Within r²SCAN, amorphous titanium-aluminum-tungsten-tantalum (39 at.% Ti, 30 at.% Al, 25 at.% W and 6 at.% Ta) (remark: a learned potential made the glass; some cells are partly ordered; this method failed its lab check) is found to have a total thermal conductivity κ at room temperature of 4.40 W m-1 K-1, an electron thermal conductivity at room temperature of 3.89 W m-1 K-1 and a vibrational contribution to the thermal conductivity at room temperature of 0.51 W m-1 K-1.

Within r²SCAN, amorphous Ni55N20Al14B11 (remark: a learned potential made the glass; this method failed its lab check) is found to have a total thermal conductivity κ at room temperature of 4.03 W m-1 K-1, an electron thermal conductivity at room temperature of 3.33 W m-1 K-1 and a vibrational contribution to the thermal conductivity at room temperature of 0.70 W m-1 K-1.

amorphous nickel-copper-aluminum-phosphorus (41 at.% Ni, 24 at.% Cu, 23 at.% Al and 12 at.% P) was studied in r²SCAN (remark: a learned potential made the glass; this method failed its lab check), where its total thermal conductivity κ at room temperature equals 5.68 W m-1 K-1, its electron thermal conductivity at room temperature equals 4.98 W m-1 K-1 and its vibrational contribution to the thermal conductivity at room temperature equals 0.70 W m-1 K-1.

Within r²SCAN, amorphous nickel-hafnium-aluminum (52 at.% Ni, 35 at.% Hf and 13 at.% Al) (remark: a learned potential made the glass; some cells are partly ordered; this method failed its lab check) is found to have a total thermal conductivity κ at room temperature of 4.63 W m-1 K-1, an electron thermal conductivity at room temperature of 4.19 W m-1 K-1 and a vibrational contribution to the thermal conductivity at room temperature of 0.44 W m-1 K-1.

Within r²SCAN, amorphous tantalum-nickel (73 at.% Ta and 27 at.% Ni) (remark: a learned potential made the glass; some cells are partly ordered; this method failed its lab check) is found to have a total thermal conductivity κ at room temperature of 5.54 W m-1 K-1, an electron thermal conductivity at room temperature of 5.00 W m-1 K-1 and a vibrational contribution to the thermal conductivity at room temperature of 0.54 W m-1 K-1.

amorphous tungsten-yttrium (53 at.% W and 47 at.% Y) was studied in r²SCAN (remark: a learned potential made the glass; the alloy has partly unmixed; this method failed its lab check), where its total thermal conductivity κ at room temperature equals 4.11 W m-1 K-1, its electron thermal conductivity at room temperature equals 3.69 W m-1 K-1 and its vibrational contribution to the thermal conductivity at room temperature equals 0.41 W m-1 K-1.

Within r²SCAN, amorphous magnesium-zinc-silver (70 at.% Mg, 27 at.% Zn and 3 at.% Ag) (remark: a learned potential made the glass; this method failed its lab check) is found to have a total thermal conductivity κ at room temperature of 15.9 W m-1 K-1, an electron thermal conductivity at room temperature of 15.4 W m-1 K-1 and a vibrational contribution to the thermal conductivity at room temperature of 0.51 W m-1 K-1.

Within r²SCAN, amorphous nickel-zirconium-tungsten-nitrogen (55 at.% Ni, 26 at.% Zr, 9 at.% W and 10 at.% N) (remark: a learned potential made the glass; this method failed its lab check) is found to have a total thermal conductivity κ at room temperature of 4.36 W m-1 K-1, an electron thermal conductivity at room temperature of 3.72 W m-1 K-1 and a vibrational contribution to the thermal conductivity at room temperature of 0.64 W m-1 K-1.

Within r²SCAN, amorphous Zr50N40W10 (remark: a learned potential made the glass; some cells are partly ordered; this method failed its lab check) is found to have a total thermal conductivity κ at room temperature of 3.04 W m-1 K-1, an electron thermal conductivity at room temperature of 2.45 W m-1 K-1 and a vibrational contribution to the thermal conductivity at room temperature of 0.59 W m-1 K-1.

Within r²SCAN, amorphous molybdenum-nickel (65 at.% Mo and 35 at.% Ni) (remark: a learned potential made the glass; this method failed its lab check) is found to have a total thermal conductivity κ at room temperature of 7.32 W m-1 K-1, an electron thermal conductivity at room temperature of 6.51 W m-1 K-1 and a vibrational contribution to the thermal conductivity at room temperature of 0.81 W m-1 K-1.

amorphous Mo44B26Zn18Al12 was studied in r²SCAN (remark: a learned potential made the glass; this method failed its lab check), where its total thermal conductivity κ at room temperature equals 4.56 W m-1 K-1, its electron thermal conductivity at room temperature equals 3.93 W m-1 K-1 and its vibrational contribution to the thermal conductivity at room temperature equals 0.62 W m-1 K-1.

Within r²SCAN, amorphous W4Mo (remark: a learned potential made the glass; some cells are partly ordered; this method failed its lab check) is found to have a total thermal conductivity κ at room temperature of 6.36 W m-1 K-1, an electron thermal conductivity at room temperature of 5.74 W m-1 K-1 and a vibrational contribution to the thermal conductivity at room temperature of 0.62 W m-1 K-1.